{"formula": "Ag2CuIn", "sg": "Pmm2", "xc": "SCAN+rVV10", "remark": "doubtful: it relaxed to a cell whose proportions differ from the given one's by over 8%", "density of states within about 0.2 eV of the Fermi level [states/eV per atom]": 0.259, "mean Fermi velocity [10⁵ m/s]": 11.93}
{"formula": "B2PSb", "sg": "R3m", "case": "+3% biaxial strain in the (0001) plane", "xc": "DFT (r2SCAN)", "volume [Å³/atom]": 16}
{"formula": "LaAg2Al2", "sg": "I4/mmm", "case": "at 3 GPa", "xc": "DFT (r2SCAN)", "density of states within about 0.2 eV of the Fermi level [states/eV per atom]": 0.550}
{"formula": "Zn3SSe2", "sg": "I-4m2", "case": "+1.6% biaxial strain in the (001) plane", "xc": "evGW0@r²SCAN", "theoretical band gap [eV]": 2.9}
{"formula": "Hg4SSeTe2", "sg": "P-42m", "case": "on the lattice of Cd4SSeTe2", "xc": "DFT (r2SCAN)", "mean distance to the nearest neighbour [Å]": 2.660, "mean distance from the Hg site to its 4 nearest neighbours [Å]": 2.723}
{"formula": "yuanjiangite (AuSn)", "case": "-1% uniaxial strain along [0001]", "xc": "hybrid DFT (HSE06)", "remark": "without LO-TO splitting", "top optical phonon [cm-1]": 162}
{"formula": "MgSe3Te2Zn4", "sg": "R3m", "case": "+2% biaxial strain in the (0001) plane", "xc": "rev-vdW-DF2", "theoretical band gap [eV]": 0.5}
{"formula": "BaGe3Pd", "sg": "I4mm", "case": "at 0.5 GPa", "xc": "DFT (r2SCAN)", "lowest optical phonon at the zone centre (negative if imaginary) [cm⁻¹]": 99.94}
{"formula": "AgPS", "sg": "Pnma", "case": "-2.4% biaxial strain in the (001) plane", "xc": "DFT (r2SCAN)", "volume [Å³/atom]": 20}
{"formula": "rocksalt thallium(I) bromide", "measured": "TlBr (Pm-3m): zone-centre TO phonon 43 cm⁻¹ (table mostly at 300 K)", "xc": "PET-MAD-S 1.6 (machine-learned potential)", "remark": "without LO-TO splitting", "top optical phonon [cm-1]": 59}
{"formula": "Zr3MoCN3", "sg": "Amm2", "xc": "DFT (r2SCAN)", "volume [Å³/atom]": 12}
{"formula": "C6H4ClNO2", "sg": "P1", "xc": "r²SCAN+D3(BJ)", "longest distance from N to its first shell of neighbours [Å]": 1.338}